- hexagonal lanthanum oxide, complex formed by an O interstitial and an O interstitial (O_{i}–O_{i}), lowest-energy configuration for each charge state: r2SCAN (remark: not checked against measurements) algebraically smallest eigenvalue of P_ij, the elastic dipole tensor, in the -4 charge state with E_F at the valence-band edge (positive if the crystal expands) 17.2 eV, intermediate principal component of the defect elastic dipole in charge state -4, Fermi energy at the valence-band maximum, positive for a defect that expands the host 25.3 eV, maximum principal elastic dipole, charge -4, E_F − E_VBM = 0 (positive for expansion) 34.6 eV
- surface reaction Ta(C2H5)Cl4_ads + H_ads → TaCl4_ads + C2H6_ads on Al-terminated Al3Ta(110): harmonic transition-state theory on RPBE//rev-vdW-DF2 (remark: the program warned about an electronic state) log10 of the backward rate constant in site⁻¹ s⁻¹ at 300 °C and unit coverages -6.7
- β-Si3N4(0001) with NH2 and NH coverages of 6.0 and 6.0 nm⁻², loss peak (mostly the scissor of NH2 bonded to Si) in the infrared difference spectrum (after less before, reacting groups only, field normal to the surface, 20 cm-1 line width) of the step N-H* + Hf(MeCp)2Me(OMe) → N-Hf(MeCp)2(OMe)* + CH4, A_cell = 1.5 nm²: r2SCAN+rVV10 (remark: such values missed their lab check in r2SCAN+rVV10; the product may have lower forms) harmonic vibrational wavenumber ν̃ 1536 1/cm
- Al/Ir-terminated IrAl(110) with one Ir atom 2.3 Å below the surface replaced by Hf: BEEF-vdW on rescaled rev-vdW-DF2 geometries (remark: the same calculation in rev-vdW-DF2 missed its lab check on pure metals) Hf_Ir defect formation energy with chemical potentials from solid Hf and solid Ir 0.73 eV, energy change on moving the impurity to this site from an equivalent site 4.4 Å below the surface -1.31 eV
- AlH2F adsorbed on W(110): RPBE//rev-vdW-DF2 (remark: the same calculation in rev-vdW-DF2 missed its lab check on binding energies; some starts fell apart, so it may be short-lived) harmonic-oscillator adsorption free energy at 10 Pa, 200 °C -1.63 eV, harmonic-oscillator adsorption free energy at 10 Pa, 300 °C -1.38 eV, harmonic-oscillator adsorption free energy at 10 Pa, 400 °C -1.14 eV
- scission of surface-bound SiH3CH3 into surface-bound CH3 and SiH3 on Cu(111): RPBE//rev-vdW-DF2 (remark: a lower path, on which other bonds change too, may exist) E_a,app (from the gas-phase reactant) 2.19 eV
- the gas-phase dissociative ionization e⁻ + 2-C4F6 → CF3CC⁺ (rearranged) + CF3 + 2 e⁻, parent molecule: hexafluoro-2-butyne: B2GP-PLYP-D3(BJ)//ωB97X-D3(BJ) (remark: this method's mean absolute error is over its lab check's limit) 0 K thermochemical threshold energy 15.45 eV
- amorphous Ga-Zn-O with Ga:Zn = 2:1, Ga atom (neighbours O at 1.81, 1.83 and 1.84 Å; nearest metal Ga at 2.88 Å; 1.81 Å from the defect) at an O vacancy (charge +1; the missing O was bonded to 2 Ga and 1 Zn; nearest metals Ga at 1.4 Å, Ga at 1.8 Å, Zn at 2.6 Å, Ga at 3.5 Å and Zn at 3.6 Å): LAK on r2SCAN geometries (remark: a learned potential made the glass; this form is never the stable one in HSE06) site-projected s spin magnetisation (PAW sphere) 0.047 electrons, l = 1 projected spin population in the atom's PAW augmentation sphere 0.073 electrons, l = 2 spin population in the atom's PAW augmentation sphere 0.015 electrons